Within r2SCAN+rVV10, polar orthorhombic Hf0.5Zr0.5O2 whose cation sites are 6.25% Al and 3.12% Ti, with 1.56% of the O sites vacant to compensate (zero external stress, one Zr15Hf14Al2TiO63 SQS supercell, one domain, index 1 for the long axis and 3 for the polar axis, pointing along P relative to fluorite) (remark: not checked against measurements) is found to have an elastic constant C11 of 309 GPa, an elastic constant C22 of 393 GPa, an elastic constant C33 of 393 GPa, an elastic constant C23 of 133 GPa, an elastic constant C13 of 93 GPa and an elastic constant C12 of 128 GPa.

The O–Ge complex (OC–GeC) in cubic C (Fd-3m) (charge -1, spin 1/2, about C1 symmetry, nucleus: C with 4 C at 1.53 to 1.55 Å, 2.32 Å from the atom with the most spin) was studied in HSE06, where its principal ¹³C hyperfine value (smallest in size) equals 21.1 MHz, its principal ¹³C hyperfine value (middle in size) equals 21.9 MHz, its principal ¹³C hyperfine value (largest in size) equals 28.0 MHz and its core-polarization part of the isotropic ¹³C hyperfine coupling equals -1.37 MHz.

heavily carbon-doped GaP (F-43m, 1.5×10²¹ dopant atoms/cm³ on 6.25% of the gallium sites) (neutral dopants on a regular lattice, r2SCAN cell of the dopant-free crystal, SOC off) was studied in HSE06 on r2SCAN geometries (remark: not checked against measurements), where its magnetic moment per dopant equals 0.50 μB, its magnetic moment on C equals 0.06 μB and its magnetic moment on C's neighbors equals 0.09 μB.

Within optB86b-vdW on r2SCAN geometries, Rh migration by the vacancy mechanism in RuTi (Pm-3m) (starting from Rh on Ti's site and a vacancy of Ti, whose lowest pair has Rh moved to Ru's site) (remark: not checked against measurements; an upper bound; activation energies built on it missed their lab check) is found to have a migration barrier (in all three dimensions) of 2.45 eV and a top of the highest hop in which the guest moves (above the lowest guest-vacancy pair) of 0.94 eV.

Within DD-r2SCAN, the C–P complex (C_i–P_Si) in 4H-CSi (ground-state structure at each charge state q) (remark: not checked against measurements) is found to have a transition level above valence band (0/-1) of 2.19 eV, a pressure coefficient of the transition level's height above the valence band (0/-1) of 3 meV/GPa and a pressure coefficient of the transition level's depth below the conduction band (0/-1) of 0 meV/GPa.

An O atom (bonded to 4 Zn; 3.14 Å from the defect) at an O vacancy (charge +2; the missing O was bonded to 1 Ga and 3 Zn; nearest metals Ga at 2.1 Å, Zn at 2.4 Å, Zn at 2.4 Å, Zn at 2.6 Å and Zn at 3.3 Å) in non-crystalline Ga-Zn oxide of metal composition Ga:Zn = 1:2 was studied in HSE06 on r2SCAN geometries (remark: such values missed their lab check; a learned potential made the glass; includes a lasting rearrangement of the glass; the sign means little, as η is near 1), where its quadrupole coupling C_Q of ¹⁷O equals 1.76 MHz.

the aqueous cleavage of the Si-Br bond of Si(SiH3)3-Br (a cluster model of silicon after a halogen's etch) by HO2⁻ (keeping its O-O bond) (associative pathway, 3 additional explicit waters, etchant concentration 1 mol/L) was studied in LC-ωPBE-D3(BJ)/SMD//B3LYP-D4 (remark: this method missed its lab check; rough, as its top isn't a saddle), where its Gibbs energy barrier at 25 °C (largest rise from the reactants or any minimum reached first) equals 21.1 kJ/mol and its log10 of the Eyring rate per bond in s⁻¹ (25 °C, 1 mol/L of etchant) equals 9.1.

An In atom (bonded to 5 O; 3.53 Å from the defect) at an O vacancy holding one H (charge +1; as H on metal; the missing O was bonded to 1 In and 2 Ga; nearest metals Ga at 1.6 Å, In at 2.1 Å, Ga at 2.1 Å, In at 3.5 Å and Ga at 3.7 Å) in amorphous In-Ga oxide (In:Ga = 1:1) was studied in HSE06 on r2SCAN geometries (remark: such values missed their lab check, which had only other elements; a learned potential made the glass), where its quadrupole coupling C_Q of ¹¹⁵In equals -279 MHz.

An ordered monolayer of the carboxylic acid C11H5F17O2 (R-COOH → RCOO* + ½ H2, R = 1H,1H,2H,2H-perfluorodecyl) on clean Au(111) (coverage 2.75 molecules nm⁻², 1 per surface cell) was studied in optB88-vdW on rev-vdW-DF2 geometries (remark: this kind of calculation missed its lab check; such changes were mostly too negative; noisy by about 0.05 eV; without the herringbone reconstruction), where its change in work function on coating equals 0.25 eV.

Within LAK on r2SCAN geometries, Si (Fd-3m) with In on 0.781% of the Si sites (3.9×10²⁰ cm⁻³) (periodic array of neutral dopants, at the undoped r2SCAN lattice, no spin-orbit coupling) (remark: the same calculation in HSE06 missed its lab check) is found to have a theoretical change in the band gap on doping (between the host-like band edges) of -0.139 eV.

Within r2SCAN+rVV10, Cl-covered ZrN(100) at a coverage of 4.8 Cl atoms/nm², starting from the clean surface (0.84 nm^2 surface supercell) is found to have a mean Bader charge before the modification (surface Zr bonded to 1 Cl of the added atoms) of 1.99 e, a mean Bader charge after the modification (surface Zr bonded to 1 Cl of the added atoms) of 2.24 e, a mean length of the intact back bonds to N before the modification (surface Zr bonded to 1 Cl of the added atoms) of 2.268 Å and a mean length of the intact back bonds to N after the modification (surface Zr bonded to 1 Cl of the added atoms) of 2.314 Å.

the gas-phase dissociative electron attachment e⁻ + CrCpF → CrCp⁻ + F was studied in PBE0-D3(BJ)//ωB97X-D3(BJ) (remark: not checked against measurements), where its thermochemical threshold energy at 0 K equals 4.63 eV.

Within r2SCAN with half a core hole, an O atom (of a hydroxyl; neighbours Ga at 1.92 Å (which has 5 O), Zn at 2.09 Å (4 O), Zn at 2.13 Å (4 O); H at 0.979 Å; 0.98 Å from the defect) at interstitial H (charge +1; as a hydroxyl; nearest metals Zn at 2.4 Å, Zn at 2.4 Å, Zn at 2.4 Å, Ga at 2.4 Å and In at 2.7 Å) in low-density amorphous InGaZnO4 (5.53 g/cm³) (remark: such values missed their lab check; a learned potential made the glass) is found to have a shift of the onset of the O K-edge absorption (relative to the same atom without the defect) of 2.14 eV and a shift of the centroid of the O K-edge absorption (relative to the same atom without the defect) of 1.16 eV.

A C atom (in C5H4; bonded to H and 2 C, and to W of the surface; one of 2 alike) of the adsorbed product of the step C5H5* → C5H4* + H* (earlier: Cp is adsorbed alone) on bare W(110) (coverage 0.88 per nm²) was studied in r2SCAN+rVV10 (remark: the product may have lower forms), where its bond length C-H equals 1.08 Å, its shortest bond length C-C equals 1.42 Å, its longest bond length C-C equals 1.44 Å, its bond length C-W (to the surface) equals 2.32 Å and its height above the adsorbate-free surface's top heavy atom equals 2.5 Å.

Within r²SCAN, Al diffusion along the Mo(110)/Ta-terminated WC-type TaN(0001) coincidence interface (15:14 supercell match, relative rotation 0.4°, with the strain (1.4% and -0.7%) applied to TaN) (remark: this method missed its lab check; an idealized interface) is found to have a migration barrier of the pair of substitutional Al and a vacancy on Mo sites (along [-111]) of 1.93 eV and a migration barrier of the pair of substitutional Al and a vacancy on Mo sites (along [1-12]) of 1.59 eV.

Within optB88-vdW//rev-vdW-DF2, Al(C2H5)F2 on the Al-terminated (110) surface of D0₂₃ ZrAl3 (remark: the same calculation in rev-vdW-DF2 missed its lab check on binding energies) is found to have a harmonic free energy of adsorption at 10 Pa (200 °C) of -0.73 eV, a harmonic free energy of adsorption at 10 Pa (300 °C) of -0.45 eV and a harmonic free energy of adsorption at 10 Pa (400 °C) of -0.17 eV.

A surface Zn atom (bonded to 3 O and F; 1.2 Å below the adsorbate-free surface's top heavy atom; one of 4 alike) beside reacted acetic acid (split into C2H3O2 (on Zn) and H (on F)) on fluorinated wurtzite ZnO(0001), with 5.6 bridging F per nm² (θ = 0.92 nm⁻²) was studied in r2SCAN ΔSCF on r2SCAN+rVV10 geometries (remark: its lab check passed, but had no case like this; the slab has an unscreened polarization field; the slab's own field lowers the top's lines by roughly 0.2 eV against the substrate's; its calibration, in a metal, may not carry over; other products may be lower), where its core-level Zn 2p3/2 binding energy (from the vacuum level of the adsorbate-free surface, calibrated to one measured line) equals 1027.19 eV.

Within HISS, S at the O position (SO) in ordered Hf0.5Zr0.5O2 (Pc) (O site, 2 Hf + 1 Zr neighbours at a mean 2.11 Å, net moment 0 μB at charge +2 and 1 μB at charge +1, metastable form at charge +1) (remark: a lower electronic state was found; one charge is never the lowest (negative U); such values missed their lab check) is found to have a relaxation energy (charge +2, from the geometry of charge +1) of 3.12 eV and a relaxation energy (charge +1, from the geometry of charge +2) of 3.04 eV.

Mo at the Ga position (MoGa) in β-Ga2O3 (C2/m) (on Ga bonded to 6 O at 2.00 Å on average, magnetization 1 μB per cell at charge +2 and 2 μB per cell at charge +1) was studied in DD-r2SCAN (remark: such values missed their lab check), where its relaxation energy (charge +2, from the geometry of charge +1) equals 1.05 eV, its Huang Rhys factor (charge +2, from the geometry of charge +1) equals 21, its effective phonon energy (charge +2, along the +2/+1 configuration coordinate) equals 44 meV, its relaxation energy (charge +1, from the geometry of charge +2) equals 1.09 eV, its Huang Rhys factor (charge +1, from the geometry of charge +2) equals 22 and its effective phonon energy (charge +1, along the +2/+1 configuration coordinate) equals 44 meV.

the reaction Al(N(CH3)2)3* → Al(N(CH3)2)2* + N(CH3)2* on Al/Ni-terminated NiAl(110) precovered with 2.4 dmap per nm² (1.64 nm² cell, dmap: 1-dimethylamino-2-propoxide) was studied in r2SCAN+rVV10//rev-vdW-DF2 (remark: the same calculation in rev-vdW-DF2 missed its lab check on clean surfaces' barriers; the surface itself rearranges; the layer rearranges into a higher form than its reference, and a lower one may exist; the layer has a lower arrangement that the search missed), where its activation barrier from the adsorbed reactant equals 0.84 eV.

Within ωB97M-V/SMD//B3LYP-D4 with no outer waters, the aqueous conversion of [La(C3H2O4)2(H2O)7]⁻ (tricapped trigonal prismatic, singlet, ligand bound by 2 carboxyl O) to [La(C3H2O4)2(H2O)4]⁻ (dodecahedral, singlet, ligand bound by 4 carboxyl O) (balanced by liquid water; ligand, in any protonation state: malonate) (remark: not checked against measurements) is found to have a standard Gibbs energy change at 25 °C of -16.1 kJ/mol.

Within PBEsol, an ordered alloy formed by replacing 1 out of every 16 Ru atoms with In in Ru (P63/mmc) (cell formula Ru15In, SG P-6m2, charge 0, tensile axis [0001], other σij = 0) is found to have a true tensile stress (at 1% tensile strain) of 4.77 GPa, a true tensile stress (at 2.5% tensile strain) of 11.4 GPa, a true tensile stress (at 5% tensile strain) of 20.9 GPa, a true tensile stress (at 7.5% tensile strain) of 28.0 GPa, a true tensile stress (at 10% tensile strain) of 31.6 GPa and a true tensile stress (at 12.5% tensile strain) of 32.7 GPa.

The band of the O-H stretch of OH bonded to three Ti (4 modes per cell) on TiN(111) with a full layer of O on the sites of the next N layer and H on one O in three (supercell cross-section 0.9 nm²) was studied in r2SCAN+rVV10 (remark: not checked against measurements; an idealized termination), where its infrared intensity (per cell, field normal to the surface) equals 180 km/mol.

The Na–B complex (NaMg–BMg) in MgO (charge state +1, total spin 1/2, approximate point group C1) was studied in r2SCAN on HSE06 geometries, where its net spin on all the B atoms equals 0.00 electrons, its net spin on all the Mg atoms equals -0.01 electrons, its net spin on all the Na atoms equals 0.00 electrons and its net spin on all the O atoms equals 1.01 electrons.